We ran r2SCAN+rVV10 on a surface Ga atom (bonded to 3 As, and to N of the adsorbate; 0.4 Å below the adsorbate-free surface's top heavy atom) beside intact adsorbed HNMe2 on bare GaAs (110) substrate (coverage 0.74 per nm²) and found that its shortest Ga–As bond length is 2.45 Å, its max. Ga-As bond distance is 2.46 Å and its Ga–N bond length to the adsorbate is 2.13 Å.